Simulation summary

PBEsol predicts that the V_{Ge}[0] defect in Ge2 Ir1 Rh1 Sr1 (I-4m2, #119) (calculated in a cell of 25 atoms) has a density of states within about 0.4 eV of the Fermi level of 0.416 states/eV per atom.